1. reaction Rh(Me-amd)(CO)2* → Rh(Me-amd)(CO)* + CO* on Rh(111) precovered with 15.9 Zn per nm², 1.57 nm² cell, Me-amd: N,N'-dimethylacetamidinate: RPBE//rev-vdW-DF2 (remark: the barrier may be too high, as the path starts above the reactants' lowest state; the reactant is unbound in this method, so this means little) Ea from the adsorbed reactant 0.97 eV
2. (101) surface of α-cristobalite SiO2 with 4.9 Q³ silanols per nm², reaction O-SiMe(NMe2)2* + NH3 → O-SiMe(NH2)(NMe2)* + HNMe2 (co-reactant's ligand exchange; following O-H* + SiMe(NMe2)3 → O-SiMe(NMe2)2* + HNMe2; the grafted Si is bonded to one O of the surface), 1.63 nm² surface cell: HSE06-D3(BJ)//r2SCAN+rVV10 E_LUMO of the reacted slab vs. vacuum (any gas-phase product removed) -0.85 eV
3. formation of W(HCOO)(OH)Cl4 from WOCl4 and HCOOH via gas-phase addition: PBE0-D3(BJ)//ωB97X-D3(BJ) (remark: not checked against measurements) heat of reaction ΔH at 298 K 30.2 kJ/mol
4. reaction CuI* → Cu* + I* on Al/Cu-terminated θ-CuAl2(101): rev-vdW-DF2 copper-iodine distance in the activated complex (bond being broken) 3.33 Å, imaginary frequency of the transition state (magnitude, rigid slab) 16 cm^-1, net QTAIM charge on the adsorbate in the transition state -1.50 e, change in forward activation energy on including zero-point energy 0.00 eV
5. amorphous Ga-Zn-O with Ga:Zn = 1:1, O atom (bonded to 1 Ga and 3 Zn; 3.17 Å from the defect) at an O vacancy (charge +2; the missing O was bonded to 2 Ga and 1 Zn; nearest metals Ga at 2.0 Å, Ga at 2.1 Å, Zn at 2.5 Å, Ga at 3.3 Å and Ga at 3.4 Å): LAK on r2SCAN geometries (remark: such values missed their lab check; a learned potential made the glass) oxygen-17 quadrupolar coupling C_Q -3.38 MHz
6. atomic N adsorbed on β-Si3N4(0001) with 6.0 Cl and 6.0 NH per nm², coverage 0.67 per nm², reacted: NCl (with Cl from the surface, on Si): rev-vdW-DF2//r2SCAN+rVV10 (remark: not checked against measurements; other products may be lower) ΔE_ads, reactive, from the gas phase (exothermic < 0) -2.05 eV
7. Mg1 Se4 Zn3 (P-43m), Ge dopant on a Se site (Ge_Se), alloy with an ordered atomic arrangement: r2SCAN with HSE06 band edges (remark: such peaks were too low in GaN) free-to-bound emission peak (radiative hole capture, initial q = -1) 1.11 eV
8. wurtzite ZnO (P6_3mc), Si–N defect pair (Si_Zn–N_O), charge +1, Cs symmetry, local vibrational mode: the 3rd highest of 10, mainly a stretch of O-Si: PBEsol at r2SCAN's lattice (remark: its lab check passed, but had no case like this) wave number within the harmonic approximation 741 cm^-1
9. antipolar orthorhombic (Pbca) Hf0.5Zr0.5O2 with Cr on 12.5% of the cation sites and compensating vacancies on 3.12% of the O sites, stress-free, one quasi-random Hf14Zr14Cr4O62 cell: HSE06 on r2SCAN+rVV10 geometries (remark: not checked against measurements) energy relative to the polar orthorhombic Pca2_1 phase 2.6 meV per formula unit
10. single O atom adsorbed on Zr(0001): PBEsol (remark: not checked against measurements) Eb of the adatom relative to the free atom (negative = bound) -9.369 eV
11. reaction 6 AlH3(N(CH3)3)(g) + 2 WOF4(g) → W(s) + WO2F2(g) + 6 AlF(g) + 6 N(CH3)3(g) + 9 H2(g): ωB97M(2) with measured sublimation enthalpies (remark: the same calculation in ωB97M-V missed its lab check) ΔrH(298 K) 4.13 eV
12. 8-formula-unit BaTiO3 perovskite supercell with 2 Nd substituted for Ba and 2 Al for Ti, one quasi-random structure, cell and atomic positions fully optimized: r2SCAN+rVV10 (remark: not checked against measurements) energy with respect to 0.75 BaTiO3 + 0.25 NdAlO3 in their perovskite phases 184.7 meV per formula unit